Calculated properties

Task: estimate the RPBE result for S substituting for Mo at the metastable form of the coincidence interface of tetragonal MoSi2(110) with O-terminated α-quartz SiO2(0001) (one solute atom per 1.59 nm², with SiO$_2$ strained 4.4% and 4% to fit a 9:7 surface-cell match at 19° rotation) (remark: not checked against measurements; an idealized interface, with no sites tried inside the SiO2; the partner has distorted; the clean interface may be only metastable; the solute relaxes over 1 Å off that site).
Answer: minimum segregation energy over all sites, relative to a substitutional site in bulk MoSi$_2$ (negative if bound) -6.12 eV

Task: estimate the r2SCAN+rVV10 result for a free-standing (111) film of 5 cation layers cut from polar orthorhombic (Pca21) ZrO2 (polar axis c, with 1 × (O²⁻ added on the positive face and O²⁻ taken off on the negative face) per 46 Å² cell) (remark: not checked against measurements).
Answer: effective coordination number in cation layer 1, counted from the positively polarized surface 5.3, effective coordination number in cation layer 2, counted from the positively polarized surface 6.7, effective coordination number in cation layer 3, counted from the positively polarized surface 6.9, effective coordination number in cation layer 4, counted from the positively polarized surface 6.6 and effective coordination number in cation layer 5, counted from the positively polarized surface 5.3

Task: estimate the PBEsol + Landauer transport result for the D513 Ni2Al3(11-20) / 7 atomic planes of N-terminated rock-salt TiN(111) / D513 Ni2Al3(11-20) junction (bottom-up layer order, 3:14:3 surface meshes in the common cell, largest strain 4.1%, in-plane misorientation of close-packed rows 17° between layers 1 and 2 and 17° between layers 2 and 3) (remark: the same calculation in r2SCAN missed its lab check on sharp joins of pure metals; an idealized interface; its magnetic state is unsure; a lower structure may exist).
Answer: specific resistance of the spin-up channel 11.8 fΩ m² and specific resistance, ↓ spin channel only 11.8 fΩ m²

Task: estimate the PBEsol on rescaled r2SCAN geometries result for an isolated 2.19 nm thick (100) slab of cubic PtAl (P2$_1$3, #198) (18 atomic layers, both surfaces Al/Pt-terminated and cut 0.92 Å above the next Al/Pt plane, T = 300 K, transport along the lower-conductivity in-plane <100> direction) (remark: not checked against measurements).
Answer: ballistic-limit G/W (chemical potential shift Δμ = -0.2 eV) 7.53 G₀/nm, ballistic-limit G/W (chemical potential shift Δμ = -0.1 eV) 6.38 G₀/nm, ballistic-limit G/W (chemical potential shift Δμ = +0.1 eV) 5.43 G₀/nm and ballistic-limit G/W (chemical potential shift Δμ = +0.2 eV) 6.65 G₀/nm

Task: estimate the binary-encounter-Bethe (BEB) theory on Hartree-Fock orbitals with an ωB97M-V threshold result for gaseous Mo(OH)2 (name: dihydroxomolybdenum) (remark: not checked against measurements; Hartree-Fock's electronic state may differ from DFT's).
Answer: electron-impact TICS at 8 eV 0.0212 Å², electron-impact TICS at 10 eV 0.274 Å², electron-impact TICS at 12 eV 0.648 Å², electron-impact TICS at 15 eV 1.53 Å², electron-impact TICS at 20 eV 3.29 Å² and electron-impact TICS at 30 eV 5.76 Å²

Q: What does r2SCAN with spin–orbit coupling + Boltzmann transport with a constant relaxation time give for A15 Mo$_3$Al (r2SCAN-relaxed structure) (remark: the same calculation in r2SCAN missed its lab check on Hall coefficients for a constant mean free path; the mean Hall coefficient's sign depends on the scattering that is assumed)?
A: The weak-field ordinary Hall coefficient at 295 K is -0.115 ×10⁻¹⁰ m³/C.

Task: estimate the harmonic transition-state theory on r2SCAN+rVV10//rev-vdW-DF2 result for the reaction CH3O* → CH3* + O* on Al/Co-terminated CoAl(110) (remark: the same calculation in rev-vdW-DF2 missed its lab check on barriers; the slab's lower magnetic state isn't used).
Answer: log₁₀ of the forward rate constant k$_f$ (s⁻¹) at 200 °C -3.1, log₁₀ of the forward rate constant k$_f$ (s⁻¹) at 300 °C -0.3, log₁₀ of the forward rate constant k$_f$ (s⁻¹) at 400 °C 1.7 and log10 of the backward rate constant in site⁻¹ s⁻¹ at 300 °C and unit coverages -7.6

Q: What does HISS give for an O vacancy with added Cl near the interface of amorphous SiO2 on amorphous InGaZnO4 (1.2 Å into the amorphous InGaZnO4 from interface 2) (remark: one site in one model; one charge is only metastable; the glass itself may hold the carrier; the same calculation in HSE06 missed its lab check)?
A: The (+1/0) charge transition level above the VBM of amorphous InGaZnO$_4$ is 3.97 eV, the (+1/-1) charge transition level above the VBM of amorphous InGaZnO$_4$ is 3.86 eV and the (0/-1) charge transition level above the VBM of amorphous InGaZnO$_4$ is 3.76 eV.